Computed values

## Co2FeSi in Fm-3m, Ru substituting for Fe, 1 in 8
DFT (PBEsol) results
remark: doubtful
mean density of states in a window of roughly ±0.4 eV centred on EF: 0.809 states/eV per atom
spin polarization near the Fermi level: -47.98 %
total spin magnetic moment of the cell: 39.54 μB

## As1 B4 N3 in Pmm2, substitutional Ge on the B site (next to 4 N), 25% Ge doping
DFT (PBE) results
mean density of states in a window of roughly ±0.4 eV centred on EF: 0.114 states/eV per atom